Simulation summary

1. (311) Ba2GaSbO6 surface (Fm-3m): r2SCAN ionization potential 4.74 eV
2. ZnB4N4 (P-3m1): r2SCAN formation enthalpy -1.19 eV/atom
3. Ti5Si3N (P63/mcm): r2SCAN total magnetic moment per atom 0.00 μB/atom
4. GeTe2 (germanium ditelluride) (P63mc): r²SCAN+rVV10 total magnetic moment per atom 0.00 μB/atom
5. Ca2(Se2O5)(SeO3) (P-1): an optimally tuned hybrid (PBE-based) tuned short-range Hartree–Fock exchange fraction 27.2 %, spread of the Wannier function used for tuning 1.72 Å²
6. Li5CoN3 (Pmmn), neutral N vacancy, N-rich: r2SCAN formation energy 0.58 eV
7. LiHoS2 (R-3m): G₀W₀@r²SCAN (remark: 4f levels left out) minimum direct band gap E_g (G0W0 on r2SCAN) 4.70 eV, lowest direct bandgap relative to the fundamental bandgap (one-shot GW from r2SCAN) 1.09 eV
8. Ba(PF6)2 (barium hexafluorophosphate) (P-4m2): HSE06+D3 theoretical smallest valence-to-conduction band separation at the same k-point 10.09 eV, volumetric mass density 3.10 g/cm^3, decomposition energy ΔE_d (compound minus competing phases) 7 meV atom⁻¹
9. AgMoO3 (Pm-3m): r2SCAN formation enthalpy -1.51 eV/atom
10. La3GaO6 (R-3), no spin: r²SCAN+rVV10 V/N 15.6 A^3/atom
11. (11-20) Ir6ZnAl5 surface (P-3m1): RPBE E_ads(H) from RPBE -0.61 eV, energy of adsorption of OH (GGA-RPBE) -0.20 eV, RPBE-calculated ΔE_ads(H) − ΔE_ads(OH) -0.41 eV
12. W2AlGeSi2 (Aem2): r2SCAN formation enthalpy -0.16 eV/atom
13. (11-2) Ti3Ru6AlSi2 surface (C2/m): r2SCAN surface energy 2.94 J m-2
14. Hf2Ru5Ga2 (P-3m1): r2SCAN (remark: the magnetic order is undecided) total magnetic moment per atom 0.20 μB/atom
15. CsLa7Al4Ge4As2Te2 (R-3m): r²SCAN+rVV10 formation enthalpy -1.16 eV/atom
16. Mg4Rh6PtAs6 (Im-3m), (211) surface: r2SCAN E_vac − E_F 4.21 eV